Computed values

amorphous In-Zn-O with In:Zn = 1:2, O atom (bonded to 1 In and 3 Zn; 2.66 Å from the defect) at an O vacancy holding one H (charge +1; as H on metal; the missing O was bonded to 1 In and 3 Zn; nearest metals Zn at 1.7 Å, In at 1.9 Å, Zn at 2.2 Å, Zn at 2.7 Å and In at 3.3 Å); DFT (r2SCAN) (remark: such values missed their lab check; a learned potential made the glass); nuclear quadrupole coupling constant C_Q of ¹⁷O: -3.24 MHz; EFG asymmetry parameter η: 0.66
Ti(CH₃)Cl₂* decomposition to Ti(CH₃)Cl* + Cl* on the Si termination of C49-TiSi₂(021) in the a < c < b cell setting; rev-vdW-DF2 (remark: this method missed its lab check; the surface itself rearranges; the saddle has no imaginary mode on a rigid slab; the barrier may be far too high, as the path may not begin at the reactant's lowest pose; the saddle is mainly another motion than the bond's breaking); activation energy from the adsorbed reactant: 0.59 eV
amorphous InGaZnO4 (cooled at 3 K/ps), O atom (of a hydroxyl; neighbours Zn at 2.02 Å (which has 4 O), In at 2.15 Å (6 O), In at 2.46 Å (6 O); H at 0.969 Å; 0.97 Å from the defect) at interstitial H (charge +1; as a hydroxyl; nearest metals Zn at 2.4 Å, In at 2.6 Å, In at 2.7 Å, In at 2.8 Å and In at 2.8 Å), 1 eV broadening, energy scale calibrated to ZnO's measured peak; r2SCAN with half a core hole (remark: such values missed their lab check; a learned potential made the glass); onset energy of the oxygen K-edge NEXAFS spectrum at the 0.25 Mb level: 533.52 eV; spectral centroid E_c of the oxygen K-edge absorption in the range 528 to 548 eV: 540.05 eV; E_peak (O K-edge XAS, peak 1 of 2): 536.0 eV; energy of the 2nd of 2 maxima in the oxygen K-edge X-ray absorption spectrum: 541.2 eV
wurtzite gallium nitride, pair made of an In atom occupying a Ga lattice site and a Zn atom occupying a Ga lattice site, charge -1, atom: N with 2 Ga at 1.89 Å, 1 Zn at 2.00 Å and 1 In at 2.08 Å, 2.0 Å from the defect; r2SCAN ΔSCF (remark: such values missed their lab check); E_B(N 1s) − E_B(N 1s, perfect crystal): -1.03 eV; N 1s initial-state CLS vs. defect-free bulk: -0.97 eV; ΔE_B(N 1s) due to final-state effects (vs. the pristine host): -0.06 eV
surface formed by adsorbing HCl on bare rutile GeO₂(110) at an areal density of 2.8 nm⁻², 1.07 nm² surface cell; rev-vdW-DF2//r2SCAN+rVV10 (remark: sensitive to the slab's thickness); ΔV_vac relative to the unmodified surface, referenced to the bulk-like potential in the slab interior: -0.26 eV
La substituted at the Nb position in non-crystalline Ni₆₀Nb₄₀, averaged over sites; RPBE on r2SCAN geometries (remark: not checked against measurements; a learned potential made the glass; only 2 sites gave a value); substitution energy with bulk La and bulk Nb as reference states: 1.13 eV
V_O defect in the vicinity of the interface between a-Al₂O₃ and the (001) surface of SnO, 6.0 Å into the amorphous Al2O3 from interface 1, total charge 0, reaction: the O vacancy + H2 → 2 H on its cations; r2SCAN+rVV10 + transition-state theory with a kT/h prefactor (remark: one path at one site in one model; not checked against measurements); common logarithm of the forward rate coefficient in s⁻¹, with zero-point correction, at 125 °C: 6.2; common logarithm of the forward rate coefficient in s⁻¹, with zero-point correction, at 400 °C: 9.2; decadic logarithm of the ZPVE-corrected rate constant of the reverse reaction in s⁻¹ at 125 °C: -12.2; decadic logarithm of the ZPVE-corrected rate constant of the reverse reaction in s⁻¹ at 400 °C: -1.7
loss of one H atom from adsorbed CH₃CH₂OH to the Mo(110) surface, leaving CH₃CHOH* and H*, at a (CH₃)₃CN precoverage of 2.9 per nm², surface cell area 1.75 nm²; r2SCAN+rVV10//rev-vdW-DF2 (remark: the same calculation in rev-vdW-DF2 missed its lab check on clean surfaces' barriers; any barrier to entering the layer is left out); apparent activation energy relative to the gas-phase reactant: -0.01 eV